{"formula": "Mo3S3SeTe2", "sg": "Cm", "xc": "HSE12s", "mean electron effective mass [electron masses]": 0.69}
{"formula": "VCr3Fe5", "sg": "Imm2", "xc": "optB86b-vdW", "remark": "doubtful", "net magnetic moment [μB per atom]": 1.0}